r²SCAN+rVV10 predicts that a surface Hf atom (bonded to 6 O, and to Cl of the adsorbate; 1.4 Å below the adsorbate-free surface's top heavy atom) beside reacted HCl (split into Cl (on Hf) and H (on O)) on amorphous HfO2 with 6.7 OH groups/nm² (adsorbed at an areal density of 0.84/nm²) (remark: one small patch, and a learned potential made the glass; other products may be lower) has a shortest bond length Hf-O of 2.01 Å, a longest bond length Hf-O of 2.28 Å and a bond length Hf-Cl (to the adsorbate) of 2.53 Å.